Simulation summary

rSCAN predicts that K2NbO6Ti (Fm-3m) (remark: doubtful: it includes the strain energy of another functional's geometry) has a formation energy of -2.66 eV per atom.

PET-OMAD-S (machine-learned potential) predicts that NbMo3 (P4/mmm) has a formation energy of -0.07 eV per atom.